Simulation summary

formula	space group	system	method	remark	result
3R-AlCuO2	-	substitutional As impurity at the Al site, 1 of 7 replaced	r²SCAN-L	-	calculated maximum bandgap in the neighbourhood of the Fermi energy 2.300 eV; calculated electronic gap between occupied and empty levels 2.300 eV
GaNiV4 (100) surface	Cmmm	film 9.8 angstroms in thickness	PBEsol	-	E_vac − EF 4.60 eV
Al2AsGaSb2 (100) surface	I-4m2	film 4.2 angstroms in thickness	PBEsol+D3(BJ)	-	electron affinity χ 3.78 eV
CoIrTa4 (101) surface	P4/mcc	film 5.9 angstroms in thickness	r²SCAN	-	density of states within about 0.2 eV of the Fermi energy 1.002 states/eV per atom
Ti3Al	P63/mmc	Fe substituting for Ti, 1 in 18	r²SCAN	doubtful: the moment doesn't fit the electron count, so bands are partly filled on this k-mesh	calculated electronic gap between occupied and empty levels 0.000 eV
Sc2Mn3Al	R-3m	neutral Al vacancy, 24-atom cell, from the pure elements	r²SCAN+rVV10	-	defect formation enthalpy ΔHf 3.06 eV
O6ScTaTi	P42nm	-	PBEsol	-	reciprocal of the direction-averaged inverse hole effective mass 2.227 m0; G_Hill 100.4 GPa; polycrystalline Young's modulus (Hill) 260.8 GPa; elastic stiffness constant C11 271.8 GPa; elastic stiffness constant C12 190.4 GPa
F6KU (11-20) surface	R-3	film 3.8 angstroms in thickness	r²SCAN	-	calculated band gap Eg 2.10 eV
AgCs2CuNa4O4	Cmmm	-	r²SCAN	-	V/N 18.3 Å³ per atom
MgTaGe	P4/nmm	(001) surface, 14.0 Å film	PBEsol	-	γ_surf 0.94 J m-2
C2MoSi	R3m	-	PBEsol	-	frequency of the lowest Γ-point optical mode (negative values denote imaginary frequencies) 134.2 cm-1
YNiAu	P21/c	(001) surface, 13.7 Å film	rMS-RPBEl	-	calculated band gap Eg 0.00 eV
PbTe2	I4/mcm	-	PBEsol	-	density of states within about 0.4 eV of the Fermi energy 0.227 states/eV per atom
Ir3Ti5	P63/mcm	neutral N interstitial, simulation box of 32 atoms	vdW-DF3-opt1	-	density of states within about 0.4 eV of the Fermi energy 1.050 states/eV per atom
BaSiO3	R-3m	-	rigid-ion Morse (force field)	-	elastic stiffness constant C44 49.84 GPa; Poisson's ratio (Hill) 0.300; polycrystalline longitudinal sound velocity 6.277 km s⁻¹; S-wave velocity of the polycrystalline material 3.352 km s⁻¹; elastic Debye temperature θD 482.7 K
GaI5Rb4	I4	-	PBEsol	-	elastic Debye temperature θD 110.5 K